O at the Σ5 symmetric tilt grain boundary on the (210) plane with [001] tilt axis in fcc Ag, solute at its minimum-energy site, area per solute 0.75 nm² by r²SCAN => shortest O-Ag distance from the solute 2.31 Å, Bader charge of the O solute -1.03 e, Voronoi volume of the O solute 12.8 Å³